{"compound": "isolated neutral Ru–Xe atom pair", "system": "sign convention: + for a positive Xe end, state: lowest found", "method": "scalar-relativistic r²SCAN", "dipole moment (0.8 Å apart) [D]": 3.18, "dipole moment (0.9 Å apart) [D]": 3.78, "dipole moment (1 Å apart) [D]": 2.73, "dipole moment (1.1 Å apart) [D]": 1.08, "dipole moment (1.2 Å apart) [D]": 0.76, "dipole moment (1.3 Å apart) [D]": 0.12}
{"compound": "isolated neutral Fe–Ga atom pair", "system": "sign convention: + for a positive Ga end, state: lowest found", "method": "scalar-relativistic r²SCAN", "dipole moment (0.6 Å apart) [D]": -1.47, "dipole moment (0.7 Å apart) [D]": -1.87, "dipole moment (0.8 Å apart) [D]": -1.53, "dipole moment (0.9 Å apart) [D]": -0.70, "dipole moment (1 Å apart) [D]": -0.35, "dipole moment (1.1 Å apart) [D]": -0.91}
{"compound": "gaseous In(N(CH3)2)Cl2", "method": "ωB97X-D3(BJ)", "dipole moment [D]": 2.94}
{"compound": "gaseous MgI", "system": "name: magnesium monoiodide", "method": "ωB97M-V without VV10//ωB97X-D3(BJ)", "dipole moment [D]": 3.43}